- 2H-WSe2 [P6_3/mmc], (Cl_Se–Mo_W) defect complex, 2H polytype, at the measured lattice, charge +1, atom: Cl with 1 Mo at 2.47 Å and 2 W at 2.47 Å, part of the defect: r2SCAN ΔSCF (remark: such values missed their lab check, which had only other elements) core-level Cl 2p binding-energy shift (relative to Cl on Se's site at charge +1) -0.12 eV, initial-state part of the Cl 2p shift (relative to Cl on Se's site at charge +1) -0.11 eV, final-state (screening) part of the Cl 2p shift (relative to Cl on Se's site at charge +1) -0.01 eV
- monoclinic ZrO2, (Cl_O–V_O) defect complex, charge +1, on the O site with 3 Zr at 2.05 to 2.16 Å, atom: Cl with 4 Zr at 2.48 to 2.72 Å and 7 O at 2.58 to 3.06 Å, part of the defect: PBEsol ΔSCF on r2SCAN geometries (remark: such values missed their lab check, which had only other elements) core-level Cl 2p binding-energy shift (relative to Cl on O's site at charge +1) 0.12 eV
- 4H-SiC [P63mc], B on Si's site next to Cl on C's site, 4H polytype, charge 0, on the C site with 4 Si at 1.88 to 1.90 Å and the Si site with 4 C at 1.88 to 1.89 Å, atom: Cl with 3 Si at 2.19 to 2.62 Å and 1 B at 2.37 Å, part of the defect: r2SCAN ΔSCF (remark: such values missed their lab check, which had only other elements) core-level Cl 2p binding-energy shift (relative to Cl on C's site at charge +3) -2.08 eV, initial-state part of the Cl 2p shift (relative to Cl on C's site at charge +3) -2.19 eV, final-state (screening) part of the Cl 2p shift (relative to Cl on C's site at charge +3) 0.11 eV
- cuprite (Cu2O), (Cl_O–H_i) defect complex, charge -2, atom: Cl with 5 Cu at 2.24 to 2.67 Å and 1 O at 2.82 Å, part of the defect: HSE06 ΔSCF on r2SCAN geometries (remark: such values missed their lab check, which had only other elements) core-level Cl 2p binding-energy shift (relative to Cl on O's site at charge +1) -4.93 eV